With HSE06, we obtain for Ni4Cu3Zn (I4/mmm) a theoretical E_gap of 0.00 eV. Calculations on titanium at the niobium position (site 2 of 2) in MnNb2S4Se2 (P3m1) (1 of 8 replaced) with rVV10 (remark: not the ground state) yield a unit cell dimension c of 18.80 Å and a doped-site bond distance d_avg, averaged over the 6 nearest neighbours of 2.481 Å.